Simulation summary

DFT (r2SCAN) predicts that the (01-12) surface plane of CrNb2V3 [R-3m, no. 166] (half a plane of V termination above Nb) has an outer atoms move out from slab middle (V) of -0.12 Å.
r2SCAN+U+rVV10 gives the (010) surface plane of CoPO3F·3H2O [P-1, no. 2] (H termination above H and F) a surface energy of 0.27 J/m².
r2SCAN with HSE06 band edges gives O vacancy in La3ONS2 [C2/m] (remark: further charges may be stable) a zero phonon line (hole capture at charge +1) of 2.01 eV, a relaxation energy (hole capture at charge +1) of 0.61 eV, a mean phonon energy (hole capture at charge +1) of 37 meV, a lower bound on the Huang Rhys factor (hole capture at charge +1) of 16.5, a classical barrier to nonradiative capture (hole capture at charge +1) of 0.80 eV and an emission peak if radiative (hole capture at charge +1) of 1.40 eV.
DFT (r2SCAN) gives a random alloy of Be0.933V0.067Te [F-43m] a mixing energy of 21.2 meV/atom, an interaction parameter of 0.682 eV per shared site, a net spin moment of 0.10 μB/atom, a density of 4.99 g/cm³ and a volume above Vegard's law of 0.4 %.